Calculated properties

According to RPBE ΔSCF on r²SCAN+rVV10 geometries, a surface Cu atom (bonded to 9 Cu, and to N of the adsorbate; 0.1 Å above the adsorbate-free surface's top heavy atom; one of 3 alike) beside the adsorbed product of the step NMe2* → NMe* + CH3* (earlier: NMe2 is adsorbed alone) on clean Cu(111) (coverage 1.14 per nm²) (remark: its lab check passed, but had no case like this; the product may have lower forms) has a Cu 2p3/2 binding energy (referenced to the Fermi level, calibrated to one measured line) of 932.60 eV and a Cu 2p3/2 binding energy shift relative to the substrate peak of -0.21 eV.